Simulation summary

formula  case  theory  remark  result
surface dissociation step RuH2* + * → RuH* + H* on Al/Ru-terminated RuAl(110)  -  harmonic transition-state theory on optB88-vdW//rev-vdW-DF2  the same calculation in rev-vdW-DF2 missed its lab check on barriers  log10 of the forward rate constant in s⁻¹ (200 °C) 10.5; log10 of the forward rate constant in s⁻¹ (300 °C) 10.9; log10 of the forward rate constant in s⁻¹ (400 °C) 11.3; log10 of the backward rate constant in s⁻¹ (300 °C, per site at unit coverages) 9.2
surface reaction NH2(a) → NH(a) + H(a) on Ru(10-15) at a pre-existing NH coverage of 8.9 nm⁻²  A = 1.35 nm²  harmonic transition-state theory on rev-vdW-DF2  this method missed its lab check on clean surfaces' barriers  log10 of the forward rate constant in s⁻¹ (200 °C) -0.3; log10 of the forward rate constant in s⁻¹ (300 °C) 2.2; log10 of the forward rate constant in s⁻¹ (400 °C) 4.0
reaction Hf(CH3O)(MeCp)2N* + H* → Hf(MeCp)2N* + CH3OH* on Hf/N-terminated HfN(100)  -  harmonic transition-state theory on rev-vdW-DF2  this method missed its lab check on barriers; a much lower path may exist  log10 of the forward rate constant in s⁻¹ (200 °C, per site at unit coverages) -15.6; log10 of the forward rate constant in s⁻¹ (300 °C, per site at unit coverages) -10.6; log10 of the forward rate constant in s⁻¹ (400 °C, per site at unit coverages) -7.1
surface reaction CH3CH2OH_ads → CH2CH2OH_ads + H_ads on Mo(110) with 10.7 × 10¹⁴ cm⁻² of preadsorbed O  A = 1.12 nm²  harmonic transition-state theory on r2SCAN+rVV10//rev-vdW-DF2  the same calculation in rev-vdW-DF2 missed its lab check on clean surfaces' barriers; the layer has a lower arrangement that the search missed; the layer rearranges into a higher form than its reference, and a lower one may exist  log10 of the forward rate constant in s⁻¹ (200 °C) 2.2; log10 of the forward rate constant in s⁻¹ (300 °C) 3.9; log10 of the forward rate constant in s⁻¹ (400 °C) 5.1